## Zn4S3O (Cm)
PBEsol results
directionally averaged hole effective mass (harmonic mean): 0.365 m₀

## zirconium(IV) silicate (F-43m)
LDA results
remark: doubtful
directionally averaged hole effective mass (harmonic mean): 1.840 m₀